Within r2SCAN+rVV10, the yttrium aluminum gallium nitride YAl2GaN4 (space group Pmm2) is found to have a directionally averaged hole effective mass (harmonic mean) of 1.552 mₑ.
the barium osmium bismuth oxide Ba2OsBiO6 (space group R-3) (at 1.5 GPa) was studied in AM05 (remark: not the ground state), where its volume equals 15 Å³ per atom.
Within MS2, Zr2SnSSe5 (space group P3m1) (remark: doubtful: it includes the strain energy of another functional's geometry) is found to have a formation energy of -1.1 eV per atom.
Within HLE17, Al3PAsSb (space group C222) (-3% uniaxial strain along [010]) is found to have a calculated VBM–CBM gap of 1.9 eV.